Calculated properties

Dy3Pd2Ge3 [Cmcm] by DFT (r2SCAN) (remark: 4f moments left out) => magnetic moment per atom 0.0 μ_B/atom
tetragonal Ag<sub>2</sub>BeSnTe<sub>4</sub> [I-4] by hybrid DFT (HSE06) => magnetic moment per atom 0.0 μ_B/atom
cubic Hf<sub>3</sub>Ni<sub>3</sub>Sb<sub>4</sub> [I-43d] by optB88-vdW => magnetic moment per atom 0.0 μ_B/atom
Ba2VSi2O8 [P4bm] by r2SCAN+U (remark: the magnetic order is undecided) => magnetic moment per atom 0.0 μ_B/atom
monoclinic MgNi<sub>4</sub>O<sub>5</sub>(O<sub>2</sub>)<sub>2</sub> [P2/c] by r2SCAN+U => magnetic moment per atom 0.6 μ_B/atom
hexagonal Lu<sub>2</sub>In [P6<sub>3</sub>/mmc] by DFT (r2SCAN) (remark: the magnetic order is undecided) => magnetic moment per atom 0.1 μ_B/atom
Pr2PdGa7 [P-4m2] by DFT-PBEsol (remark: 4f moments left out) => magnetic moment per atom 0.0 μ_B/atom
monoclinic SiBrCl<sub>2</sub> [C2/m] by hybrid DFT (HSE06) => magnetic moment per atom 0.0 μ_B/atom
tetragonal MgZnGa<sub>2</sub> [P4/mmm] by DFT (r2SCAN) => magnetic moment per atom 0.0 μ_B/atom
tetragonal CuGa<sub>3</sub>As<sub>2</sub>Te<sub>2</sub> [P-4m2] by HSEsol => magnetic moment per atom 0.0 μ_B/atom
tetragonal YNiC [P4<sub>2</sub>/mmc] by DFT (r2SCAN) => magnetic moment per atom 0.0 μ_B/atom
rhombohedral NaInNb(PO<sub>4</sub>)<sub>3</sub> [R3c] by DFT (r2SCAN) => magnetic moment per atom 0.0 μ_B/atom